DFT results

| crystal | symmetry | method | lowest zone-centre optic mode frequency (negative when imaginary) [cm-1] |
|---|---|---|---|
| orthorhombic TiMo2Co | Imm2, no. 44 | r2SCAN | 164.8 |
| trigonal Ga2Al4N5P | P3m1, no. 156 | PET-OMat-S (machine-learned potential) | 73.04 |